r2SCAN meta-GGA predicts that orthorhombic YOsIr(102) surface (Amm2) has a surface energy per unit area of 2.21 J/m^2. r2SCAN+rVV10 gives cubic PtTcP8F24(111) surface (P-43m) (remark: perhaps lowered by a distortion) a surface energy per unit area of 0.12 J/m^2. r2SCAN meta-GGA predicts that orthorhombic CsAuTe(011) surface (Pmma) has a surface energy per unit area of 0.19 J/m^2. r2SCAN meta-GGA gives the (0001) surface of Ni9Cu3Ge4Si2 (P-62m) (no spin) a surface energy per unit area of 1.44 J/m^2. r2SCAN meta-GGA gives hexagonal BaPbSi3O9(0001) surface (P-6c2) a surface energy per unit area of 1.05 J/m^2. r2SCAN meta-GGA gives monoclinic Li6TaSb17O48(110) surface (C2/m) (remark: may be polar) a surface energy per unit area of 1.64 J/m^2. r2SCAN meta-GGA gives the (001) surface of CdSe3I2 (P-1) a surface energy per unit area of 0.06 J/m^2. r2SCAN meta-GGA predicts that scheelite-type rubidium perrhenate(101) surface has a surface energy per unit area of 0.20 J/m^2. r2SCAN meta-GGA predicts that orthorhombic Nb4PtZn2(201) surface (Cmmm) has a surface energy per unit area of 2.18 J/m^2. r2SCAN meta-GGA predicts that the (100) surface of LiCu3 (Pm-3m) has a surface energy per unit area of 1.34 J/m^2. r2SCAN meta-GGA predicts that hexagonal ZrGa2(10-11) surface (P6_3/mmc) has a surface energy per unit area of 1.49 J/m^2. r2SCAN+rVV10 predicts that the (010) surface of Ag2SnTe3 (Imm2) has a surface energy per unit area of 0.32 J/m^2. r2SCAN meta-GGA predicts that pyrochlore lanthanum stannate(110) surface has a surface energy per unit area of 1.86 J/m^2. r2SCAN meta-GGA predicts that the (0001) surface of C14 MgCo2 (P63/mmc) has a surface energy per unit area of 1.77 J/m^2. GGA-PBEsol predicts that orthorhombic BiPd2RhTe2(010) surface (Pnma) has a surface energy per unit area of 0.69 J/m^2. r2SCAN meta-GGA predicts that monoclinic Cs8(NO2)(N3)7(101) surface (Pc) has a surface energy per unit area of 0.16 J/m^2. r2SCAN meta-GGA gives the (210) surface of TaNb38O40 (P4) a surface energy per unit area of 2.15 J/m^2. r2SCAN meta-GGA predicts that rhombohedral Pt2Ti13N12(0001) surface (R-3m) has a surface energy per unit area of 1.14 J/m^2. r2SCAN meta-GGA predicts that orthorhombic NbW2B(151) surface (Cmcm) has a surface energy per unit area of 3.64 J/m^2. r2SCAN meta-GGA predicts that monoclinic W35C37(20-1) surface (Cm) has a surface energy per unit area of 3.69 J/m^2. r2SCAN meta-GGA predicts that rhombohedral Ti8Os4Ir8Ge3Si5(11-20) surface (R3m) (remark: may be polar) has a surface energy per unit area of 2.20 J/m^2. r2SCAN+rVV10 predicts that tetragonal Sr4AcAsSe4(112) surface (I4/mmm) has a surface energy per unit area of 0.67 J/m^2. r2SCAN+rVV10 gives orthorhombic Y2C2Te(112) surface (Pnma) a surface energy per unit area of 1.20 J/m^2. r2SCAN meta-GGA gives the (11-20) surface of Ti5Si3C (P63/mcm) a surface energy per unit area of 2.28 J/m^2.